Calculated properties

bare MgO(100) surface, surface Mg atom (bonded to 5 O; 2.2 Å below the adsorbate-free surface's top heavy atom) beside intact adsorbed TaCl5, at a coverage of 0.71/nm² by r2SCAN ΔSCF on r2SCAN+rVV10 geometries (remark: its lab check passed, but had no case like this; a bond of the surface opens) → binding energy offset of the magnesium 2p3/2 photoemission peak from the substrate's own peak 0.43 eV, Mg 2p3/2 CLS in the initial-state approximation, relative to the substrate peak 0.48 eV, final-state (screening) contribution to the Mg 2p3/2 binding energy shift from the substrate line -0.05 eV